We ran r2SCANh on HgAg2SiSe4 (space group Pmn21, No. 31) and found that its total magnetic moment per atom is 0.00 μB/atom.
We ran PBEsol on Zr4SrTe8 (space group C2/m, No. 12) and found that its total magnetic moment per atom is 0.00 μB/atom.
When SnGa2MgN4 (space group Pmn21, No. 31) is calculated with r2SCAN+rVV10, the total magnetic moment per atom is 0.00 μB/atom.
When La3Ga5O12 (space group Ia-3d) is calculated with HSE06+D3, the total magnetic moment per atom is 0.00 μB/atom.
When lanthanum beryllate (space group C2/c, No. 15) is calculated with r2SCAN, the total magnetic moment per atom is 0.00 μB/atom.
When AlNb4C2 (space group P63/mmc, No. 194) is calculated with r2SCAN, the total magnetic moment per atom is 0.00 μB/atom.
We ran r2SCAN on CuWTi (space group P4/nmm, No. 129) and found that its total magnetic moment per atom is 0.00 μB/atom.
When GeSi7 (space group R3m, No. 160) is calculated with HSE06, the total magnetic moment per atom is 0.00 μB/atom.
We ran r2SCAN on Pd3Mg2Sb4 (space group I4/mmm, No. 139) and found that its total magnetic moment per atom is 0.00 μB/atom.
When Sn2OF5 (space group C2/m, No. 12) is calculated with r2SCAN, the total magnetic moment per atom is 0.00 μB/atom.
When Sr10P6O24S (space group P-3, No. 147) is calculated with r2SCAN, the total magnetic moment per atom is 0.00 μB/atom.
When rhodarsenide (Rh2As) is calculated with PBEsol, the total magnetic moment per atom is 0.00 μB/atom.
When In2AuLa (space group I4/mmm, No. 139) is calculated with r2SCAN, the total magnetic moment per atom is 0.00 μB/atom.
We ran HSE06 on ZnBiRbTe3 (space group Cmcm, No. 63) and found that its total magnetic moment per atom is 0.00 μB/atom.
When SnZnAg2SeS3 (space group Cm, No. 8) is calculated with r2SCAN, the total magnetic moment per atom is 0.00 μB/atom.
When Cu2ZnGeTe3Se (space group Cm) is calculated with r2SCAN+rVV10, the total magnetic moment per atom is 0.00 μB/atom.
When crednerite MnCuO2 is calculated with r2SCAN, the total magnetic moment per atom is 0.00 μB/atom.
We ran r2SCAN+U on clinopyroxene MnNaGe2O6 and found that its total magnetic moment per atom is 0.40 μB/atom.
We ran HSEsol on chalcopyrite CuBSe2 and found that its total magnetic moment per atom is 0.00 μB/atom.
When V4Ni2O9 (space group Cc, No. 9) is calculated with r2SCAN+U (remark: the magnetic order is undecided), the total magnetic moment per atom is 0.13 μB/atom.
When RuCoSc (space group Imma, No. 74) is calculated with r2SCAN (remark: the magnetic order is undecided), the total magnetic moment per atom is 0.00 μB/atom.
When indium tellurate (space group P321, No. 150) is calculated with HSE06, the total magnetic moment per atom is 0.00 μB/atom.
When platinum digermanide (space group Pnnm, No. 58) is calculated with LDA, the total magnetic moment per atom is 0.00 μB/atom.
When Au3K2RbP2 (space group R-3m, No. 166) is calculated with r2SCAN+rVV10, the total magnetic moment per atom is 0.00 μB/atom.
When Ca2K3SbO6 (space group C2/m, No. 12) is calculated with r2SCAN0, the total magnetic moment per atom is 0.00 μB/atom.
When Al6CoSi2 (space group P-62m, No. 189) is calculated with r2SCAN, the total magnetic moment per atom is 0.00 μB/atom.
When Zr3SnC (space group Cmcm) is calculated with r2SCAN, the total magnetic moment per atom is 0.00 μB/atom.
When tetragonal BiOBr (space group P4/nmm) is calculated with HSE06+D3, the total magnetic moment per atom is 0.00 μB/atom.
We ran r2SCAN on Ca2ZnO3 (space group P-3m1) and found that its total magnetic moment per atom is 0.00 μB/atom.
We ran r2SCAN+rVV10 on Pt3Ba8P (space group R-3m, No. 166) and found that its total magnetic moment per atom is 0.00 μB/atom.
When tetragonal LiMnO2 (space group I41/amd) is calculated with r2SCAN, the total magnetic moment per atom is 0.00 μB/atom.
When ZnIr2Y2 (space group Immm, No. 71) is calculated with r2SCAN, the total magnetic moment per atom is 0.00 μB/atom.